Simulation summary

Q: What does LAK on r2SCAN geometries give for an O atom (bonded to 1 In, 1 Ga and 2 Zn; 3.32 Å from the defect) at an O vacancy (charge +2; the missing O was bonded to 2 In and 1 Zn; nearest metals In at 2.2 Å, Zn at 2.3 Å, In at 2.4 Å, Ga at 3.2 Å and In at 3.5 Å) in low-density amorphous InGaZnO<sub>4</sub> (4.75 g/cm³) (remark: such values missed their lab check; a learned potential made the glass; includes a lasting rearrangement of the glass)?
A: The ¹⁷O NMR quadrupolar coupling parameter C_Q is 3.18 MHz.